Calculations on orthorhombic InSnF₃ (space group No. 63) with HSE yield a computed bandgap in the monolayer limit of 3.74 eV.
Calculations on Sb on Al's site in Al2BiSb (space group I-42d) (in the growth that favours it most) with r2SCAN+rVV10 with HSE06 band edges yield a formation energy (charge -4, Fermi level at VBM) of 7.99 eV.
With r²SCAN, we obtain for the (101) face of chalcopyrite BeGeAs₂ (terminated by half a plane of As over Be, from the bulk band edges) a VBM depth below vacuum of 4.71 eV.
With r²SCAN, we obtain for a randomly mixed alloy of Co₀.₅Rh₁.₅MnSn (space group No. 225) a V/N of 14.9 A^3/atom.
With HSE, we obtain for S on the Zn site in orthorhombic HgZnS₂ (space group No. 31) a (0/+1) defect level above the top of the valence band of 0.47 eV, a (0/+1) defect level below the bottom of the conduction band of 1.03 eV, a (-2/0) defect level above the top of the valence band of 1.29 eV and a (-2/0) defect level below the bottom of the conduction band of 0.21 eV.
With r²SCAN, we obtain for the (111) face of cubic Ag₂O (terminated by O over 4 Ag) an outward displacement of the outermost O atoms relative to the slab centre of -0.15 Å.
With DD-RSH-CAM, we obtain for Mo substituting for Hf in o-HfO₂ (space group No. 29) (remark: further charges may be stable) a zero-phonon transition energy for hole capture by the q = -1 defect of 4.21 eV, a structural relaxation energy after a defect of charge -1 captures a hole of 1.32 eV, an avg. phonon energy (h⁺ capture at q = -1) of 64 meV, a lower-bound Huang-Rhys factor for capture of a hole by the defect with charge -1 of 20.7, a classical barrier for nonradiative hole capture in charge state -1 of 1.58 eV and an E_em (radiative h⁺ capture, initial charge -1) of 2.89 eV.
With r2SCAN with HSE06 band edges, we obtain for In vacancy in Sr2InNbO6 (space group P21/c) (in the growth that favours it most) (remark: further charges may be stable) a formation energy with the Fermi level at midgap of 1.16 eV.
Calculations on Pt on Si's site next to interstitial Na in diamond cubic Si (space group Fd-3m) with HSE yield a pairing energy for Pt_Si⁺¹ + Naᵢ⁺¹ → (Pt_Si–Naᵢ)⁺² (> 0 is attractive) of -0.11 eV, a pairing energy for Pt_Si⁰ + Naᵢ⁺¹ → (Pt_Si–Naᵢ)⁺¹ (> 0 is attractive) of 0.23 eV, a pairing energy for Pt_Si⁻¹ + Naᵢ⁺¹ → (Pt_Si–Naᵢ)⁰ (> 0 is attractive) of 0.55 eV and a pairing energy for Pt_Si⁻¹ + Naᵢ⁺¹ + e⁻ → (Pt_Si–Naᵢ)⁻¹ (> 0 is attractive) of 0.84 eV.
Calculations on O on Sb's site in KSb (space group P21/c) (site 4e at 0.32 0.6 0.29) with r2SCAN+rVV10 with HSE06 band edges yield an emission FWHM at 300 K for electron capture in charge state 0 of 0.24 eV.
With HSE, we obtain for the (010) surface of AgAlTeS (space group Cc) (ending in Ag over Te, from the bulk band edges) a conduction band minimum below the vacuum level of 3.60 eV.
Calculations on the (100) face of monoclinic Y₄PdPt₃ (space group No. 6) (terminated by Y over Pt and, on the other side, terminated by YPt over YPt, Y and Pd) with r²SCAN yield a surface energy averaged over both terminations of 1.26 J/m² and an isotropic part of the mean tensile surface stress of 1.6 N/m.
Calculations on Ce substituting for Ga in monoclinic Ga₂O₃ (Wyck. 4i, x/a = 0.34, y/b = 0, z/c = 0.19) with HSE (remark: further charges may be stable) yield a (0/+1) defect level above the top of the valence band of 3.23 eV and a (0/+1) defect level below the bottom of the conduction band of 0.98 eV.
With r2SCAN+rVV10, we obtain for a self-localized hole in wurtzite CdTe (remark: no self-trapped carrier was found) an E_trap of 0.00 eV.
Calculations on the (100) surface of CaMnO3 (space group Pnma) (ending in 2 O over Ca) with r2SCAN+U yield an occupied surface-state energy relative to the VBM of 0.42 eV and an isotropic surface stress f (tensile positive) of 0.2 N/m.
Calculations on a vacant U site in cubic UO₃ (space group No. 221) (μ_i fixed by the host's decomposition phases) with r2SCAN with HSE06 band edges (remark: The perfect crystal gains by a distortion that a defect or a carrier set off in another calculation, so it is probably unstable at 0 K, and these numbers are for the undistorted form) yield a formation energy (charge +1, Fermi level at VBM) of 5.34 eV, a formation energy (charge -1, Fermi level at VBM) of 8.65 eV, a formation energy (charge -2, Fermi level at VBM) of 9.57 eV, a formation energy (charge -3, Fermi level at VBM) of 11.56 eV, a formation energy (charge -4, Fermi level at VBM) of 13.65 eV and a formation energy (charge -6, Fermi level at VBM) of 17.23 eV.
Calculations on interstitial H in hexagonal WSi2 (space group P6222) (in the growth that favours it most) with r2SCAN with HSE06 band edges yield a formation energy (charge +1, Fermi level at VBM) of 2.61 eV and a formation energy (charge 0, Fermi level at VBM) of 3.05 eV.
Calculations on the (100) surface of La2S3 (space group Pnma) (ending in S over S and LaS, from the bulk band edges) with HSE yield a VBM depth below vacuum of 6.39 eV.
Calculations on the (101̄1) face of trigonal CaLa₂C (space group No. 164) (terminated by Ca over La) with r²SCAN yield a vacuum work function of 2.64 eV.
With r²SCAN, we obtain for a randomly mixed alloy of Zn₀.₈₇₅Ru₀.₁₂₅O (space group No. 186) (remark: Its Ru was calculated without spin, though such an ion may have a moment. In our three tests the state with spin was the lower, so these values may be a wrong state's) a V/N of 11.8 A^3/atom.
Calculations on alpha-AlF3 (space group R-3c) with r²SCAN yield an energy above hull (E_hull) of 0.0 meV atom⁻¹, a cohesive energy of 5.43 eV/atom and a mass density of 3.24 g cm⁻³. Measurements on it find a cohesive energy of 5.35 eV per atom (heats of formation) and a density of 3.2 g/cm³.
Calculations on a native O interstitial in monoclinic BaGa₂Si₂O₈ (space group No. 15) with HSE yield a (-2/-1) defect level above the top of the valence band of 3.59 eV and a (-2/-1) defect level below the bottom of the conduction band of 2.41 eV.
Calculations on GdTe3 (space group Cmcm) with r2SCAN+rVV10 yield a computed bandgap in the monolayer limit of 0.00 eV.
With HSE, we obtain for F substituting for O in cubic ZrOS (remark: further charges may be stable) a (0/+1) defect level above the top of the valence band of 3.35 eV and a (0/+1) defect level below the bottom of the conduction band of 0.19 eV.